Calculated properties

We ran LDA on Zn substituting for Si in Co2FeSi [Fm-3m] (1 in 8) and found that its density of states N(E) averaged over approximately E<sub>F</sub> ± 0.4 eV is 1.147 states/eV per atom, its spin polarization near E<sub>F</sub> is -62.86 %, its net μ<sub>spin</sub> per cell is 39.43 Bohr magnetons and its largest on-site spin moment is 2.626 Bohr magnetons.

We ran r2SCAN on monoclinic ordered Sn<sub>0.125</sub>Ge<sub>0.875</sub> [Pm] and found that its density of states N(E) averaged over approximately E<sub>F</sub> ± 0.4 eV is 0.053 states/eV per atom.

We ran r2SCAN+D3(BJ)+SOC on a neutral W vacancy (next to 3 Ta and 5 W) in TaW4Mo [P-3m1] (36-atom cell) and found that its density of states N(E) averaged over approximately E<sub>F</sub> ± 0.4 eV is 0.438 states/eV per atom.

We ran LDA on a Hf atom occupying a Ga lattice site in V<sub>2</sub>GaC MAX phase (site fraction 1/8) and found that its density of states N(E) averaged over approximately E<sub>F</sub> ± 0.4 eV is 0.606 states/eV per atom.

We ran SG4 on PtCu3 [Pm-3m] and found that its density of states N(E) averaged over approximately E<sub>F</sub> ± 0.4 eV is 0.506 states/eV per atom.

When a Hf atom occupying a Zr lattice site in tetragonal ZrIr<sub>2</sub>Ni [P4/mmm] (12.5% Hf-doped) is calculated with optB88-vdW, the density of states N(E) averaged over approximately E<sub>F</sub> ± 0.4 eV is 0.797 states/eV per atom.

When a neutral Y vacancy (next to 3 S and 3 Se) in Y8PtSe3S4 [R-3m] (64-atom cell) is calculated with r2SCAN+SOC, the density of states N(E) averaged over approximately E<sub>F</sub> ± 0.4 eV is 0.419 states/eV per atom.

We ran r2SCAN+SOC on a neutral In vacancy (next to 12 In) in In7Al [Fm-3m] (32-atom cell) (remark: doubtful) and found that its density of states N(E) averaged over approximately E<sub>F</sub> ± 0.4 eV is 0.521 states/eV per atom.

We ran r2SCAN on LaRh2B2N [I4/mmm] and found that its density of states N(E) averaged over approximately E<sub>F</sub> ± 0.4 eV is 0.166 states/eV per atom.

We ran r2SCAN+SOC on a neutral missing La atom in tetragonal SrLaTi<sub>2</sub>O<sub>6</sub> [I-42m] (simulation box of 40 atoms) (remark: doubtful: the average over energy may be far from the value at the Fermi level itself, and can even change the other way) and found that its density of states N(E) averaged over approximately E<sub>F</sub> ± 0.4 eV is 0.179 states/eV per atom.

We ran PBEsol on Ta substituting for Ti in Ti3Pd [Pm-3n] (1 in 24) and found that its density of states N(E) averaged over approximately E<sub>F</sub> ± 0.4 eV is 1.261 states/eV per atom.

We ran SOGGA on a Fe atom occupying a Mo lattice site (3-fold site) in trigonal MoVS<sub>3</sub>Te [P3m1] (site fraction 1/6) and found that its density of states N(E) averaged over approximately E<sub>F</sub> ± 0.4 eV is 0.469 states/eV per atom, its spin polarization near E<sub>F</sub> is -11.35 %, its net μ<sub>spin</sub> per cell is 5.718 Bohr magnetons and its largest on-site spin moment is 1.108 Bohr magnetons.